Simulation summary

Formula	Symmetry	System	Functional	Result	expt.
triclinic MnSnF6	P-1	-	MACE-MPA-0 (machine-learned potential)	GH 21.60 GPa; Young's modulus (Voigt–Reuss–Hill average) 51.20 GPa; Poisson's ratio from the Hill-averaged bulk and shear moduli 0.185; longitudinal sound velocity vl (polycrystalline) 3.946 km s⁻¹; S-wave velocity of the polycrystalline material 2.453 km s⁻¹; Debye temperature from elastic constants 315.4 K	-
Pd5PbSb	P4/mmm	-	PET-MAD-S 1.6 (machine-learned potential)	GH 38.71 GPa; Young's modulus (Voigt–Reuss–Hill average) 105.2 GPa; elastic constant C11 164.4 GPa; elastic constant C12 100.7 GPa; elastic constant C13 108.4 GPa; elastic constant C33 152.2 GPa	-
trigonal Cs2RuF6	P-3m1	-	CHGNet 0.3.0 (machine-learned potential)	GH 7.07 GPa; Young's modulus (Voigt–Reuss–Hill average) 18.65 GPa; elastic constant C11 29.99 GPa; elastic constant C12 13.99 GPa; elastic constant C13 10.59 GPa; elastic constant C33 25.74 GPa	-
tetragonal NaAlSiO4	I-4	constrained to the AgAlSiO4 lattice	SevenNet-0+D3(BJ) (machine-learned potential)	GH 33.32 GPa; Young's modulus (Voigt–Reuss–Hill average) 82.95 GPa; elastic constant C11 101.0 GPa; elastic constant C12 19.67 GPa; elastic constant C13 40.26 GPa; elastic constant C33 84.95 GPa	unstrained NaAlSiO4 (nepheline, P63): shear modulus = 31.2 GPa (natural mineral, Vishnevya Mts), Young's modulus = 77.4 GPa (natural mineral, Vishnevya Mts)